DFT results

| compound | space group | system | functional | remark | calculated widest gap near the Fermi level [eV] | calculated gap between filled and empty levels [eV] | expt. |
|---|---|---|---|---|---|---|---|
| Al3PAsSb | C222 | V_Sb⁰ (site 2 of 2), 72-atom host supercell | HSE | - | 1.444 | 0.000 | - |
| Na2MgSnSe4 | I-4 | - | DD-PBE0 | - | 3.104 | 3.104 | - |
| NaAg2AlF6 | R-3 | H_i⁰, 30-atom host supercell | r²SCAN | - | 1.340 | 0.494 | - |
| Fr2HCl | R-3m | Ba_Fr, 1 of 14 replaced | GGA-PBEsol | doubtful: the moment doesn't fit the electron count, so bands are partly filled on this k-mesh | 2.354 | 0.000 | - |
| CsRbAg2HfSe4 | P2 | - | DD-r2SCANH | - | 3.430 | 3.430 | - |
| ceria (CeO2) | Fm-3m | - | HSE | - | 3.595 | 3.595 | band gap 3.2 eV (bulk) |
| Ge2N2O | Cm | Zn_Ge, 1 of 12 replaced | DFT-LDA | - | 2.325 | 0.079 | - |
| NaAu3ZrTe4 | P-43m | neutral Na vacancy, 36-atom cell | HSE | - | 1.348 | 0.000 | - |